DFT results

According to r2SCAN meta-GGA, tetragonal zirconium oxide sulfide has a mean longitudinal polar phonon of 56 meV.

According to r2SCAN+rVV10 and r2SCAN, triclinic AsS5F (#1) has a mean longitudinal polar phonon of 29 meV.

According to r2SCAN meta-GGA, trigonal erbium oxyselenide (Er2O2Se) (#164) has a mean longitudinal polar phonon of 51 meV.

According to r2SCAN meta-GGA, monoclinic Ca2GaSbO6 (#14) has a mean longitudinal polar phonon of 69 meV.

According to r2SCAN+rVV10 and r2SCAN, orthorhombic Rb2As3 (#69) has a mean longitudinal polar phonon of 13 meV.

According to r2SCAN meta-GGA, orthorhombic YNbIr2Sb2 (#31) has a mean longitudinal polar phonon of 24 meV.

According to r2SCAN meta-GGA, rhombohedral CaBi2PtO6 (#146) has a mean longitudinal polar phonon of 38 meV.

According to r2SCAN meta-GGA, monoclinic lithium monophosphide (LiP) (#14) has a mean longitudinal polar phonon of 40 meV.

At the r2SCAN+rVV10 and r2SCAN level, orthorhombic CsTbCdTe3 (#63) shows a mean longitudinal polar phonon of 16 meV.

According to r2SCAN+rVV10 and r2SCAN, Mg2Ga2SeS4 (P-3m1) has a mean longitudinal polar phonon of 39 meV.

According to r2SCAN+rVV10 and r2SCAN, monoclinic SrAsS3 (#14) has a mean longitudinal polar phonon of 26 meV.

According to r2SCAN meta-GGA, YBi(PO4)2 (I-4m2) has a mean longitudinal polar phonon of 59 meV.

At the r2SCAN meta-GGA level, La2Zr2O7 (C2/m) shows a mean longitudinal polar phonon of 68 meV.

According to r2SCAN meta-GGA, Zn8TeSe7 (F-43m) has a mean longitudinal polar phonon of 30 meV.

At the r2SCAN meta-GGA level, triclinic ErCuW2O8 (#2) shows a mean longitudinal polar phonon of 48 meV.

According to r2SCAN meta-GGA, orthorhombic lead(II) zirconate (PbZrO3) (#32) has a mean longitudinal polar phonon of 47 meV.